Computed values

Compound; System; Theory; Remark; Result
gaseous Si12H12O18 (SMILES O1[SiH]2O[SiH]3O[SiH]4O[SiH]1O[SiH]1O[SiH](O2)O[SiH]2O[SiH]5O[SiH](O[SiH](O2)O3)O[SiH](O[SiH](O5)O1)O4); from the crystal with space group Pbca, 8 formula units per primitive cell; rev-vdW-DF2; -; "dipole moment μ 0.11 D; average Si–O bond length 1.633 Å"
a-SiO2 with a surface OH coverage of 4.1 per nm²; "tricarbonyl(trimethylenemethane)ruthenium adsorbed on a full inhibitor layer of CF3COOH (bound by CF3COOH + OH* → C2O2F3* + H2O; 3.4 per nm²), 1.45 nm² supercell, gas pressure 10 Pa"; transition-state theory on HSE06-D3(BJ)//r2SCAN+rVV10; "not checked against measurements; one patch of a glass that a learned potential made; the slab has a lower form; with estimated vibrations"; log10(θ) at adsorption-desorption equilibrium for the intact molecule, 250 °C, reactions ignored -9.5
CdI2-type hafnium disulfide; S-site Cl, growth conditions chosen to minimise the dopant's formation energy, chemical potentials of -2.28 eV (Cl) and -1.85 eV (S) referenced to the elements; r2SCAN+rVV10 with HSE06 band edges; not checked against measurements; "defect formation energy ΔHD,q (q = +1, EF = EV) -1.38 eV; formation energy for EF in the middle of the band gap -0.45 eV"
P42/nmc-phase HfO2 whose cation sites are 3.12% Mg and whose O sites are 1.56% vacant, the vacancies compensating the dopant; polar-phase (111) in-plane lattice, ε∥ = +1%, this phase in its lowest-energy epitaxial orientation, single quasirandom Hf31MgO63 supercell; PBEsol; "not checked against measurements; the tetragonal cell is distorted, and is tetragonal only on average"; theoretical band gap (counting any defect levels) 4.22 eV
Nb(110) with a terrace Cl coverage of 0.8 nm⁻²; etch step *NbCl3 + *Cl → NbCl4(g) (the Nb is an adatom, and takes Cl from the terrace), 1.23 nm² slab cell; r2SCAN+rVV10; the open-shell product is less sure; ΔZPE for the step to the separated products -0.03 eV
the gas-phase reaction Ti(OMe)4(NH2Me) → Ti(OMe)4 + MeNH2; -; a collision-limit estimate on r2SCAN-D4//PBE0-D3(BJ); "not checked against measurements; at the collision or kT/h limit"; log10 of an upper bound on the high-pressure rate constant in s⁻¹ at 300 °C 13.1
one additional Cl atom incorporated in an amorphous Ti37Al27C36 matrix; ensemble average over cells, no zero-point contribution; RPBE on rescaled r2SCAN geometries; "not checked against measurements; a site's energy may be too low, if the glass itself settled; a most stable site has a host atom moved to another place, and a lower one may have been missed; for H in metallic glasses such barriers are mostly above the measured ones; a learned potential made the glass"; diffusion activation energy 2.23 eV
P42/nmc-phase ZrO2 whose cation sites are 6.25% Gd and whose O sites are 1.56% vacant, the vacancies compensating the dopant; polar-phase (111) in-plane lattice, ε∥ = +2%, this phase in its lowest-energy epitaxial orientation, single quasirandom Zr30Gd2O63 supercell; PBEsol; "not checked against measurements; the tetragonal cell is distorted, and is tetragonal only on average"; average high-frequency dielectric constant ε∞ 5.44
reaction Ti(cyclo[CCHCHCHCH])(Cp)* → Ti(Cp)* + cyclo[CCHCHCHCH]* on Si-terminated C49-TiSi2(021) (axes a < c < b); -; harmonic transition-state theory on r2SCAN+rVV10//rev-vdW-DF2; "the same calculation in rev-vdW-DF2 missed its lab check on barriers; the surface itself rearranges"; "log10 of the forward rate constant in s⁻¹ at 200 °C 1.6; log10 of the forward rate constant in s⁻¹ at 300 °C 3.6; log10 of the forward rate constant in s⁻¹ at 400 °C 5.0; log10 of the reverse rate constant in s⁻¹ at 300 °C, per site at unit coverages 4.4"
diffusion of the Al vacancy along the metastable form of the coincidence interface of Al-terminated θ-CuAl2(001) with Ta-terminated WC-type TaN(0001); matched at 3:15 surface cells, rotated by 15°, TaN strained by 0.1% and -3.7%; PBEsol; "the same calculation in r2SCAN missed its lab check; an idealized interface; may depend on the cell's width; the clean interface may be only metastable"; "migration barrier along [010] 0.99 eV; migration barrier along [-100] 0.99 eV; lowest-direction migration energy relative to bulk 0.47 eV; migration barrier in the easiest direction minus the bulk's, plus the segregation energy -0.71 eV"
decomposition of surface-bound SiF3CH3 to surface-bound SiF2CH3 and fluorine adatom on Ru(0001); -; harmonic transition-state theory on RPBE//rev-vdW-DF2; DFT didn't follow the whole path; "log10 of the reverse rate constant in s⁻¹ at 300 °C, per site at unit coverages 9.6; log10 of the probability of reaction per surface impingement from the gas at 300 °C -14.4"
wurtzite GaN with Gd on 16.7% of the cation sites; (0001) film at +1% biaxial strain, one quasi-random Ga40Gd8N48 cell; PBEsol; not checked against measurements; electromechanical coupling factor kt² 6.0 %
CH3* on Al/Sc-terminated Al3Sc(111); -; rev-vdW-DF2; -; "minimum bond length from adsorbed-species carbon to surface aluminum 2.11 Å; minimum bond length from adsorbed-species carbon to surface scandium 2.56 Å; minimum bond length from adsorbed-species hydrogen to surface scandium 2.22 Å; longest carbon-hydrogen bond length in the adsorbate 1.12 Å"
reaction Pt(MeCp)(CH3)2* → Pt(CH3)2* + (MeCp)* on Si-terminated PtSi(011) (axes b < a < c); -; RPBE//rev-vdW-DF2; "this method puts whole depositions too far uphill; a pose with a barely broken bond is lower"; energy of reaction with all species adsorbed separately -1.12 eV
[Y(H2O)8]^3+ + SO4^2- = [Y(SO4)(H2O)7]^+ + H2O (aqueous); ligand, in any protonation state: sulfate; PBE0-D3(BJ)/SMD//B3LYP-D4 with no outer waters; "the same calculation in ωB97M-V/SMD missed its lab check; the method's mean absolute error on like measurements is 8.8 log units"; log10 of the association constant at 25 °C 12.5
a-In–Ga–Zn–O with cation ratio In:Ga:Zn = 1:3:2; O atom (bonded to 1 In and 2 Ga at 1.83 to 2.35 Å), undefected host, quenched structure no. 4; HSE06 on r2SCAN geometries; "such values missed their lab check; a learned potential made the glass"; ¹⁷O quadrupole coupling C_Q (eQV_zz/h) 5.39 MHz